Formula, Space group, Case, Functional, Remark, Result, measured
Lu3AlN, Pm-3m, -, MGGAC, -, reflectance (589 nm) 52.29 %; 589 nm refractive index 3.804; k at 589 nm 2.969; 193 nm refractive index 1.263; k at 193 nm 1.657, -
SnO2, -, "substitutional Sb on the Sn site (Sb_Sn) in a sheet, site fraction 1/12", GGA-PBEsol, doubtful, E_vac − EF 5.2 eV, -
RbAg3Se2, C2/m, "(100) surface, 15.0 Å film", MACE-MPA-0 (machine-learned potential), -, surface energy 0.4 J m⁻², -
chalcopyrite CuGaSe2, -, "substitutional Te on the Ga site (Te_Ga), site fraction 1/8", HSE, -, calculated widest band gap in the vicinity of the Fermi level 0.674 eV; calculated highest occupied to lowest unoccupied eigenvalue gap 0.000 eV, "undoped CuGaSe2 (chalcopyrite, I-42d): band gap = 1.68 eV (300 K)"
trigonal Sr3Ga3Ge2TaO14, "P321, no. 150", "neutral O-site vacancy (V_O) (next to 1 Ga and 1 Ge), supercell size: 46 atoms", HSE, -, calculated widest band gap in the vicinity of the Fermi level 4.615 eV; calculated highest occupied to lowest unoccupied eigenvalue gap 4.615 eV, -
monoclinic PdAu2Sn2Sb2(110) surface, "C2/m, no. 12", film thickness 3.9 Å, PET-OMat-S (machine-learned potential), -, surface energy 0.5 J m⁻², -
TaIr2Ga, -, "slab cut parallel to the (100) plane, approximately 8 Å in thickness, {110}-oriented in the parent tetragonal frame, indium in place of the outermost gallium", GGA-PBEsol, -, mean nearest-neighbour distance 2.686 Å; out-of-plane distance between the outermost atoms 7.072 Å; dNN between a substituted site and the rest of the film 2.865 Å, -
hexagonal Ti4GaC2Se(11-20) surface, "P-6m2, no. 187", film thickness 4.7 Å, HSE, -, density of states N(E) averaged over approximately EF ± 0.2 eV 0.432 states/eV per atom, -